[DFT (r2SCAN)] amorphous In-Ga-Zn oxide (In:Ga:Zn = 5:1:3), O atom (bonded to 3 In and 1 Zn; 3.83 Å from the defect) at an O vacancy (charge +2; the missing O was bonded to 2 In and 1 Zn; nearest metals Zn at 2.0 Å, In at 2.4 Å, In at 2.5 Å, In at 3.4 Å and In at 3.5 Å) (remark: not checked against measurements; a learned potential made the glass; without the cell's charged background, about 0.2 eV higher per unit of positive charge; with the core hole its sign may differ): initial-state O 1s binding-energy shift (relative to its element's mean in the defect-free film) = -0.02 eV, initial-state O 1s binding-energy shift (relative to the same atom without the defect) = 0.00 eV
[DFT (r2SCAN)] a-Ga-Zn-O (cation ratio Ga:Zn = 5:1), O atom (bonded to 3 Ga; 2.64 Å from the defect) at an O vacancy (charge +2; the missing O was bonded to 1 Ga and 2 Zn; nearest metals Ga at 2.3 Å, Zn at 2.9 Å, Ga at 2.9 Å, Zn at 2.9 Å and Ga at 3.3 Å) (remark: not checked against measurements; a learned potential made the glass; without the cell's charged background, about 0.2 eV higher per unit of positive charge; with the core hole its sign may differ): initial-state O 1s binding-energy shift (relative to its element's mean in the defect-free film) = 0.39 eV, initial-state O 1s binding-energy shift (relative to the same atom without the defect) = 0.38 eV
[DFT (r2SCAN)] low-density amorphous InGaZnO4 (4.75 g/cm³), O atom (bonded to 3 Ga; to 2 Ga and 1 Zn without the defect; 3.89 Å from the defect) at interstitial H (charge +1; as a hydroxyl; nearest metals Zn at 2.4 Å, Zn at 2.4 Å, Ga at 2.7 Å, In at 2.9 Å and Zn at 3.4 Å) (remark: not checked against measurements; a learned potential made the glass; without the cell's charged background, about 0.2 eV higher per unit of positive charge; with the core hole its sign may differ): initial-state O 1s binding-energy shift (relative to its element's mean in the defect-free film) = 0.14 eV, initial-state O 1s binding-energy shift (relative to the same atom without the defect) = 0.28 eV
[DFT (r2SCAN)] a-In-Zn-O (cation ratio In:Zn = 1:3), O atom (bonded to 1 In and 3 Zn; 2.71 Å from the defect) at an O vacancy (charge +2; the missing O was bonded to 3 In and 1 Zn; nearest metals In at 2.0 Å, In at 2.2 Å, In at 2.6 Å, Zn at 2.8 Å and Zn at 2.9 Å) (remark: not checked against measurements; a learned potential made the glass; includes a lasting rearrangement of the glass; without the cell's charged background, about 0.2 eV higher per unit of positive charge; with the core hole its sign may differ): initial-state O 1s binding-energy shift (relative to its element's mean in the defect-free film) = 0.06 eV, initial-state O 1s binding-energy shift (relative to the same atom without the defect) = 0.04 eV
[DFT (r2SCAN)] amorphous In-Zn oxide (In:Zn = 2:1), O atom (neighbours Zn at 1.93 Å (which has 4 O), Zn at 2.03 Å (4 O), Zn at 2.05 Å (4 O), In at 2.22 Å (6 O)), defect-free, quenched sample 1 (remark: not checked against measurements; a learned potential made the glass): initial-state O 1s binding-energy shift (relative to its element's mean in the defect-free film) = 0.02 eV
[DFT (r2SCAN)] amorphous multicomponent oxide with In, Ga and Zn cations in a mole ratio of 3:1:1, O atom (bonded to 3 In and 1 Ga; 2.98 Å from the defect) at an O vacancy holding one H (charge -1; as H on metal; the missing O was bonded to 2 In and 1 Ga; nearest metals Ga at 1.9 Å, In at 2.2 Å, In at 2.5 Å, In at 3.5 Å and In at 3.7 Å) (remark: not checked against measurements; a learned potential made the glass; it may ionize in a larger cell; metals trap two of the electrons, and in HSE06 such forms are almost never as stable as charge +1; without the cell's charged background, about 0.2 eV higher per unit of positive charge; with the core hole its sign may differ): initial-state O 1s binding-energy shift (relative to its element's mean in the defect-free film) = 0.74 eV, initial-state O 1s binding-energy shift (relative to the same atom without the defect) = 0.18 eV
[DFT (r2SCAN)] amorphous multicomponent oxide with In, Ga and Zn cations in a mole ratio of 2:1:3, O atom (bonded to 2 In and 1 Zn; to 2 In and 2 Zn without the defect; 2.73 Å from the defect) at an O vacancy holding two H (charge 0; as two H on metals; the missing O was bonded to 1 In, 1 Ga and 2 Zn; nearest metals Ga at 1.9 Å, Zn at 2.1 Å, Zn at 2.1 Å, In at 2.4 Å and Zn at 3.3 Å) (remark: not checked against measurements; a learned potential made the glass; with the core hole its sign may differ): initial-state O 1s binding-energy shift (relative to its element's mean in the defect-free film) = -0.36 eV, initial-state O 1s binding-energy shift (relative to the same atom without the defect) = -0.04 eV
[DFT (r2SCAN)] amorphous multicomponent oxide with In, Ga and Zn cations in a mole ratio of 2:1:1, O atom (bonded to 4 In; 3.88 Å from the defect) at interstitial H (charge -1; as a hydroxyl; nearest metals In at 2.5 Å, Zn at 2.5 Å, In at 2.6 Å, In at 2.6 Å and Zn at 2.7 Å) (remark: not checked against measurements; a learned potential made the glass; metals trap two of the electrons, and in HSE06 such forms are almost never as stable as charge +1; without the cell's charged background, about 0.2 eV higher per unit of positive charge; with the core hole its sign may differ): initial-state O 1s binding-energy shift (relative to its element's mean in the defect-free film) = -0.11 eV, initial-state O 1s binding-energy shift (relative to the same atom without the defect) = -0.11 eV
[DFT (r2SCAN)] amorphous In-Ga-Zn oxide (In:Ga:Zn = 5:1:6), O atom (bonded to 1 In and 3 Zn; 3.81 Å from the defect) at interstitial H (charge -1; as a hydroxyl; nearest metals Zn at 2.3 Å, Zn at 2.3 Å, Zn at 2.5 Å, In at 2.6 Å and Ga at 2.7 Å) (remark: not checked against measurements; a learned potential made the glass; it may ionize in a larger cell; metals trap two of the electrons, and in HSE06 such forms are almost never as stable as charge +1; includes a lasting rearrangement of the glass; without the cell's charged background, about 0.2 eV higher per unit of positive charge; with the core hole its sign may differ): initial-state O 1s binding-energy shift (relative to its element's mean in the defect-free film) = -0.29 eV, initial-state O 1s binding-energy shift (relative to the same atom without the defect) = -0.12 eV
[DFT (r2SCAN)] amorphous multicomponent oxide with In, Ga and Zn cations in a mole ratio of 3:2:1, O atom (bonded to 1 In, 2 Ga and 1 Zn; to 1 In and 2 Ga without the defect; 2.98 Å from the defect) at an O vacancy holding one H (charge +1; as H on metal; the missing O was bonded to 2 In and 1 Zn; nearest metals In at 1.9 Å, Zn at 2.3 Å, In at 2.6 Å, Ga at 2.9 Å and Ga at 3.3 Å) (remark: not checked against measurements; a learned potential made the glass; includes a lasting rearrangement of the glass; without the cell's charged background, about 0.2 eV higher per unit of positive charge; with the core hole its sign may differ): initial-state O 1s binding-energy shift (relative to its element's mean in the defect-free film) = 0.97 eV, initial-state O 1s binding-energy shift (relative to the same atom without the defect) = 0.52 eV
[DFT (r2SCAN)] amorphous multicomponent oxide with In, Ga and Zn cations in a mole ratio of 4:2:3, O atom (bonded to 2 In and 2 Zn; 3.25 Å from the defect) at interstitial H (charge -1; as H on metal; nearest metals Zn at 1.6 Å, In at 1.9 Å, In at 2.4 Å, In at 3.1 Å and In at 3.2 Å) (remark: not checked against measurements; a learned potential made the glass; usually not the lowest form at this charge; includes a lasting rearrangement of the glass; without the cell's charged background, about 0.2 eV higher per unit of positive charge; with the core hole its sign may differ): initial-state O 1s binding-energy shift (relative to its element's mean in the defect-free film) = -0.20 eV, initial-state O 1s binding-energy shift (relative to the same atom without the defect) = 0.34 eV
[DFT (r2SCAN)] a-In-Ga-O (cation ratio In:Ga = 1:1), O atom (bonded to 1 In and 2 Ga; 3.28 Å from the defect) at an O vacancy (charge 0; the missing O was bonded to 2 In and 1 Ga; nearest metals In at 1.8 Å, In at 2.3 Å, Ga at 3.0 Å, Ga at 3.1 Å and Ga at 3.3 Å) (remark: not checked against measurements; a learned potential made the glass; with the core hole its sign may differ): initial-state O 1s binding-energy shift (relative to its element's mean in the defect-free film) = 0.06 eV, initial-state O 1s binding-energy shift (relative to the same atom without the defect) = 0.00 eV
[DFT (r2SCAN)] amorphous multicomponent oxide with In, Ga and Zn cations in a mole ratio of 2:2:1, O atom (bonded to 1 In and 2 Ga; 3.45 Å from the defect) at interstitial H (charge +1; as a hydroxyl; nearest metals Ga at 2.3 Å, Ga at 2.3 Å, Zn at 2.4 Å, Zn at 2.5 Å and In at 2.6 Å) (remark: not checked against measurements; a learned potential made the glass; includes a lasting rearrangement of the glass; without the cell's charged background, about 0.2 eV higher per unit of positive charge; with the core hole its sign may differ): initial-state O 1s binding-energy shift (relative to its element's mean in the defect-free film) = -0.02 eV, initial-state O 1s binding-energy shift (relative to the same atom without the defect) = -0.15 eV
[DFT (r2SCAN)] amorphous multicomponent oxide with In, Ga and Zn cations in a mole ratio of 1:3:6, O atom (bonded to 1 Ga and 2 Zn; 2.66 Å from the defect) at interstitial H (charge -1; as a hydroxyl; nearest metals Zn at 2.4 Å, Zn at 2.5 Å, Ga at 2.8 Å, Ga at 2.9 Å and Zn at 2.9 Å) (remark: not checked against measurements; a learned potential made the glass; it may ionize in a larger cell; metals trap two of the electrons, and in HSE06 such forms are almost never as stable as charge +1; without the cell's charged background, about 0.2 eV higher per unit of positive charge; with the core hole its sign may differ): initial-state O 1s binding-energy shift (relative to its element's mean in the defect-free film) = -0.43 eV, initial-state O 1s binding-energy shift (relative to the same atom without the defect) = -0.18 eV
[DFT (r2SCAN)] amorphous In-Ga oxide (In:Ga = 3:1), O atom (bonded to 2 In and 1 Ga; to 3 In without the defect; 2.27 Å from the defect) at an O vacancy (charge +2; the missing O was bonded to 1 In and 2 Ga; nearest metals Ga at 2.0 Å, Ga at 2.1 Å, In at 2.2 Å, Ga at 3.2 Å and In at 3.2 Å) (remark: not checked against measurements; a learned potential made the glass; without the cell's charged background, about 0.2 eV higher per unit of positive charge; with the core hole its sign may differ): initial-state O 1s binding-energy shift (relative to its element's mean in the defect-free film) = -0.05 eV, initial-state O 1s binding-energy shift (relative to the same atom without the defect) = 0.43 eV
[DFT (r2SCAN)] amorphous multicomponent oxide with In, Ga and Zn cations in a mole ratio of 1:1:2, O atom (bonded to 1 In and 2 Ga; 2.78 Å from the defect) at an O vacancy holding one H (charge -1; as H on metal; the missing O was bonded to 1 Ga and 2 Zn; nearest metals Ga at 1.8 Å, Zn at 2.0 Å, Zn at 2.6 Å, Zn at 3.2 Å and Zn at 3.7 Å) (remark: not checked against measurements; a learned potential made the glass; it may ionize in a larger cell; metals trap two of the electrons, and in HSE06 such forms are almost never as stable as charge +1; includes a lasting rearrangement of the glass; without the cell's charged background, about 0.2 eV higher per unit of positive charge; with the core hole its sign may differ): initial-state O 1s binding-energy shift (relative to its element's mean in the defect-free film) = 0.15 eV, initial-state O 1s binding-energy shift (relative to the same atom without the defect) = 0.14 eV
[DFT (r2SCAN)] amorphous In2O3, O atom (bonded to 4 In; 2.64 Å from the defect) at an O vacancy holding one H (charge +1; as H on metal; the missing O was bonded to 3 In; nearest metals In at 1.9 Å, In at 2.3 Å, In at 2.4 Å, In at 3.4 Å and In at 4.0 Å) (remark: not checked against measurements; a learned potential made the glass; without the cell's charged background, about 0.2 eV higher per unit of positive charge; with the core hole its sign may differ): initial-state O 1s binding-energy shift (relative to its element's mean in the defect-free film) = 0.09 eV, initial-state O 1s binding-energy shift (relative to the same atom without the defect) = 0.45 eV
[DFT (r2SCAN)] a-In-Zn-O (cation ratio In:Zn = 5:1), O atom (bonded to 3 In; 3.46 Å from the defect) at interstitial H (charge +1; as a hydroxyl; nearest metals In at 2.5 Å, In at 2.6 Å, In at 2.7 Å, In at 2.9 Å and In at 3.0 Å) (remark: not checked against measurements; a learned potential made the glass; without the cell's charged background, about 0.2 eV higher per unit of positive charge; with the core hole its sign may differ): initial-state O 1s binding-energy shift (relative to its element's mean in the defect-free film) = -0.06 eV, initial-state O 1s binding-energy shift (relative to the same atom without the defect) = 0.02 eV
[DFT (r2SCAN)] amorphous multicomponent oxide with In, Ga and Zn cations in a mole ratio of 10:1:1, O atom (bonded to 3 In; 3.59 Å from the defect) at an O vacancy (charge 0; the missing O was bonded to 3 In; nearest metals In at 1.7 Å, In at 2.1 Å, In at 2.1 Å, In at 3.1 Å and In at 3.6 Å) (remark: not checked against measurements; a learned potential made the glass; with the core hole its sign may differ): initial-state O 1s binding-energy shift (relative to its element's mean in the defect-free film) = -0.21 eV, initial-state O 1s binding-energy shift (relative to the same atom without the defect) = 0.19 eV
[DFT (r2SCAN)] amorphous In-Ga-Zn oxide (In:Ga:Zn = 1:1:4), O atom (bonded to 1 Ga and 3 Zn; 3.73 Å from the defect) at interstitial H (charge +1; as a hydroxyl; nearest metals In at 2.5 Å, Zn at 2.5 Å, Zn at 2.5 Å, Zn at 2.7 Å and In at 2.8 Å) (remark: not checked against measurements; a learned potential made the glass; includes a lasting rearrangement of the glass; without the cell's charged background, about 0.2 eV higher per unit of positive charge; with the core hole its sign may differ): initial-state O 1s binding-energy shift (relative to its element's mean in the defect-free film) = -0.09 eV, initial-state O 1s binding-energy shift (relative to the same atom without the defect) = 0.34 eV
[DFT (r2SCAN)] non-crystalline Ga2O3, O atom (bonded to 3 Ga; 2.72 Å from the defect) at an O vacancy holding two H (charge +2; as one H on metal and a hydroxyl; the missing O was bonded to 3 Ga; nearest metals Ga at 1.8 Å, Ga at 1.9 Å, Ga at 2.4 Å, Ga at 3.1 Å and Ga at 3.5 Å) (remark: not checked against measurements; a learned potential made the glass; without the cell's charged background, about 0.2 eV higher per unit of positive charge; with the core hole its sign may differ): initial-state O 1s binding-energy shift (relative to its element's mean in the defect-free film) = 0.30 eV, initial-state O 1s binding-energy shift (relative to the same atom without the defect) = 0.08 eV
[DFT (r2SCAN)] a-In-Ga-O (cation ratio In:Ga = 1:2), O atom (bonded to 1 In and 2 Ga; to 3 Ga without the defect; 3.57 Å from the defect) at interstitial H (charge -1; as a hydroxyl; nearest metals Ga at 2.5 Å, In at 2.6 Å, Ga at 2.7 Å, In at 2.7 Å and In at 3.5 Å) (remark: not checked against measurements; a learned potential made the glass; metals trap two of the electrons, and in HSE06 such forms are almost never as stable as charge +1; includes a lasting rearrangement of the glass; without the cell's charged background, about 0.2 eV higher per unit of positive charge; with the core hole its sign may differ): initial-state O 1s binding-energy shift (relative to its element's mean in the defect-free film) = -0.87 eV, initial-state O 1s binding-energy shift (relative to the same atom without the defect) = -1.51 eV
[DFT (r2SCAN)] amorphous multicomponent oxide with In, Ga and Zn cations in a mole ratio of 2:3:1, O atom (bonded to 2 Ga and 1 Zn; 2.48 Å from the defect) at an O vacancy holding one H (charge -1; as H on metal; the missing O was bonded to 1 In and 2 Ga; nearest metals Ga at 1.8 Å, Ga at 1.8 Å, In at 2.1 Å, Ga at 3.6 Å and Ga at 3.6 Å) (remark: not checked against measurements; a learned potential made the glass; it may ionize in a larger cell; metals trap two of the electrons, and in HSE06 such forms are almost never as stable as charge +1; without the cell's charged background, about 0.2 eV higher per unit of positive charge; with the core hole its sign may differ): initial-state O 1s binding-energy shift (relative to its element's mean in the defect-free film) = -0.32 eV, initial-state O 1s binding-energy shift (relative to the same atom without the defect) = 0.04 eV